Simulation summary

Q: What does scalar-relativistic MP2 give for an isolated Ru⁰–Re⁰ atom pair (lowest state found, impact parameter b = 0, vs. Ecm) (remark: not checked against measurements; lacks spin-orbit coupling, which matters here; less sure, as one determinant describes the pair poorly; far from CCSD(T), as second order isn't enough)?
A: The distance of closest approach (at 1 eV) is 1.649 Å and the distance of closest approach (at 3 eV) is 1.608 Å.

Task: estimate the HSE06 on r²SCAN geometries result for an O atom (bonded to 1 In, 1 Ga and 2 Zn; 3.41 Å from the defect) at interstitial H (charge +1; as a hydroxyl; nearest metals Zn at 2.4 Å, Ga at 2.5 Å, Zn at 2.7 Å, Zn at 3.3 Å and Zn at 3.3 Å) in amorphous InGaZnO4 of low density (4.75 g/cm³) (remark: such values missed their lab check; a learned potential made the glass; includes a lasting rearrangement of the glass).
Answer: quadrupole coupling C_Q of ¹⁷O -1.77 MHz

Q: What does DFT (r2SCAN) give for Y_{C} in carbon (Fd-3m, No. 227) (global-minimum configuration found for each charge state) (remark: the spin is unsure)?
A: The transition level above valence band (+1/0) is 0.70 eV, the pressure coefficient of the transition level's height above the valence band (+1/0) is 1 meV/GPa and the pressure coefficient of the transition level's depth below the conduction band (+1/0) is 4 meV/GPa.

Task: estimate the RPBE on rescaled r²SCAN geometries result for O at a vacancy trap on the Ta sublattice of tantalum(III) nitride (P-62m, No. 189) (minimum-energy V_Ta site, local environment of O: 3 Ta, 6 N) (remark: not checked against measurements).
Answer: binding energy of interstitial O to the vacancy (positive if they attract, without zero-point energy) 0.31 eV and binding energy of interstitial O to the vacancy (positive if they attract, with zero-point energy from r2SCAN) 0.32 eV

Q: What does r²SCAN+rVV10 give for the etch step H2O2(g) → H2O (near the surface, with no covalent bond to it) + O (on its neighbour Si and the site's own Si), with the surface's Si-Si (the named bond) parted (the first reaction of H2O2 near the Si-Si back bond of (*Si)3SiF) on Si(111), with one H on each top Si atom (1.15 nm² cell)?
A: The O-O distance at the transition state (a bond that the reaction breaks) is 1.62 Å and the lower bound on the transition state's imaginary frequency is 265 cm-1.

Q: What does DFT (r2SCAN) give for an O atom (bonded to 3 Ga; 3.59 Å from the defect) at an O vacancy (charge 0; the missing O was bonded to 2 Ga and 1 Zn; nearest metals Ga at 1.6 Å, Ga at 1.8 Å, Zn at 2.5 Å, Ga at 3.0 Å and Ga at 3.3 Å) in non-crystalline Ga-Zn oxide of metal composition Ga:Zn = 5:1 (remark: such values missed their lab check; a learned potential made the glass)?
A: The quadrupole coupling C_Q of ¹⁷O is 6.15 MHz and the field-gradient asymmetry η is 0.37.

Q: What does DD-r²SCAN give for Cu_{i} in alpha-aluminum(III) oxide (R-3c, No. 167) (global-minimum configuration found for each charge state) (remark: not checked against measurements)?
A: The relaxation volume (charge +3, Fermi level at the valence band top) is 13.6 Å³ and the relaxation volume (charge +3, Fermi level at the conduction band bottom) is 37.7 Å³.

Task: estimate the HSE06 on r²SCAN+rVV10 geometries result for Sb-substituted GaN in the layered hexagonal phase, kept flat, with Sb at 8.33% cation-site occupancy (relaxed lattice parameters and positions (zero stress), one Ga44Sb4N48 SQS, no configurational averaging) (remark: not checked against measurements).
Answer: energy relative to the wurtzite phase 482.4 meV per formula unit